DFT results

r²SCAN gives Ti3Pt2NiSi3 (space group P3m1) (-1% uniaxial strain along [11-20]) a theoretical E_g^dir of 1.379 eV.
r²SCAN gives Pd4CuIn5 (space group P3m1) (+2% biaxial strain in the (0001) plane) a strain component in the direction normal to (0001) of -2.630 %.
r²SCAN predicts that trigonal PbGeSeO6 (space group P312) (same cell size and shape as PbGeTeO6) has an elastic stiffness c33 of 113.2 GPa, an elastic stiffness c44 of 37.91 GPa, a Poisson's ratio from the Hill-averaged bulk and shear moduli of 0.258, an isotropic aggregate V_P of 5.096 km/s, a shear sound speed (polycrystalline) of 2.909 km/s and a Debye temperature derived from elastic moduli of 402.0 K.
DD-r2SCANH predicts that monoclinic Au3AlO6 (space group C2/m) (uniaxial strain ε = -1% along [010]) has a theoretical E_g^dir of 2.695 eV.
DD-r2SCANH predicts that tetragonal Au2SrBaS2F2 (space group P4mm) has a theoretical E_g^dir of 1.607 eV.
HSE06 gives rhombohedral CaGe2P2 (space group R-3m) (biaxial ε_∥ = +1.6%, (0001) plane) a theoretical band gap of 0.00 eV.
r2SCAN+rVV10 gives trigonal W3NbSe5Te3 (space group P3m1) (ε = +3% along [0001], all other strain components zero) a ⟨d_NN⟩ of 2.602 Å, a shortest Se nearest-neighbour distance of 2.548 Å and a first-shell Se bond distance (max.) of 2.571 Å.
HSE06 predicts that La4AsP2Se (space group P2/m) has an atomic volume of 28.1 Å³ per atom.
PBEsol predicts that monoclinic NbHfZnC (space group P2/m) (same cell size and shape as MgHfNbC) has a Debye temperature derived from elastic moduli of 321.1 K.
PBEsol predicts that trigonal Ti5ZrC4 (space group P3m1) has a theoretical band gap of 0.00 eV.
r²SCAN gives tetragonal Al7PSb6 (space group I-4m2) an atomic volume of 28.0 Å³ per atom.
r²SCAN gives monoclinic PbK2Cl4 (space group C2/m) (biaxial ε_∥ = +1.6%, (001) plane) a strain energy E_s of 1.041 meV/atom and an average in-plane stress (σ_xx + σ_yy)/2 (tensile > 0) of 0.435 GPa.
HSE06 gives cubic Sc4C3 (space group I-43d) (+1.5% (001) biaxial strain, out-of-plane dimension fixed) a ⟨d_NN⟩ of 2.251 Å, a shortest Sc nearest-neighbour distance of 2.250 Å and a first-shell Sc bond distance (max.) of 2.264 Å.
optB88-vdW gives cubic GaCoPdHf (space group F-43m) a magnetization M of 0.10 μ_B/atom.
PBEsol predicts that triclinic C8H24Cl2CuN4O8 (space group P-1) (remark: doubtful: it includes the strain energy of another functional's geometry) has an enthalpy of formation of -0.22 eV atom⁻¹.
rVV10 predicts that trigonal HgGeTe (space group P3m1) has an atomic volume of 30.3 Å³ per atom.